Simulation summary

Crystal  Space group  Method  Lightness (L*)  a* coordinate in CIELAB color space  Color parameter b*  Chroma C*
BaMg₂Pb₂  P4/nmm, tetragonal  r2SCAN  77  -4  -6  8
Ca₃Au₈Si₃  C2/m, monoclinic  r2SCAN  81  -1  5  5
Ti₅RuIr₄  P4/mmm, tetragonal  r2SCAN  75  -2  -5  5
HfZr₂C₃  C2/m, monoclinic  r2SCAN  72  1  5  5
ZnSc6S4  Cmcm  r2SCAN  75  6  13  14
Y₃Ni₆Ga₂  Im3̄m, cubic  r2SCAN  84  -3  13  13
La₃RhIn₅  P6̄2m, hexagonal  r2SCAN  78  3  0.00  3
W3Rh2Ir3  Immm  r2SCAN  84  0.00  -1  1
ZrAl₂Si  I4̄m2, tetragonal  r2SCAN  78  2  -1  2
Lu7Pd2Te2  Imm2  r2SCAN  73  2  12  12
Sr₂Pt₂In₃  C2/m, monoclinic  r2SCAN  79  0.00  5  5
Ba2RhPtGa  P4/nmm  r2SCAN  69  -3  0.00  3